Calculated properties

Calculations on an In atom (bonded to 5 O; 3.60 Å from the defect) at interstitial H (charge -1; as H on metal; nearest metals Zn at 1.6 Å, In at 1.8 Å, Zn at 2.3 Å, Zn at 3.3 Å and In at 3.4 Å) in amorphous In-Zn oxide (In:Zn = 1:2) with LAK on r²SCAN geometries (remark: such values missed their lab check, which had only other elements; a learned potential made the glass; usually not the lowest form at this charge; the sign means little, as η is near 1) yield an indium-115 quadrupolar coupling C_Q of -140 MHz.
With HSE06 on r²SCAN geometries, we obtain for an O atom (bonded to 1 Ga and 2 Zn; 2.98 Å from the defect) at an O vacancy (charge 0; the missing O was bonded to 1 Ga and 3 Zn; nearest metals Zn at 1.4 Å, Zn at 1.8 Å, Zn at 1.9 Å, Ga at 3.0 Å and Zn at 3.4 Å) in amorphous Ga-Zn-O with Ga:Zn = 1:5 (remark: such values missed their lab check; a learned potential made the glass; includes a lasting rearrangement of the glass) a ¹⁷O quadrupolar coupling constant C_Q of -4.85 MHz.
With r2SCAN, we obtain for tetragonal (P42/nmc) Hf0.25Zr0.75O2 with Si on 3.12% of the cation sites (stress-free, one quasi-random Zr24Hf7SiO64 cell) (remark: not checked against measurements) a theoretical band gap (counting any defect levels) of 4.66 eV.
Calculations on a F–As defect pair (F_i–As_N) in gallium nitride (GaN) (charge 0, spin 1/2, about Cs symmetry, nucleus: Ga with 3 N at 1.93 to 1.94 Å and 1 As at 2.30 Å, 2.3 Å from the atom with the most spin, mean of 2 alike) with PBEsol on HSE06 geometries (remark: this charge is never the stable one) yield a ⁶⁹Ga quadrupole coupling constant of 11.2 MHz and a site spin magnetisation (Voronoi-cell integration) of 0.007 electrons.